compound & system & functional & remark & length of the new H-N bond in the product [Å] \\
\hline
pristine (100) surface of TiN & reaction InCp → C5H4In* + H* (by C-H scission, with the H going to the surface's N; InCp = (cyclopentadienyl)indium), 1.16 nm² surface unit cell & r2SCAN+rVV10 & its electronic state is in doubt & 1.04 \\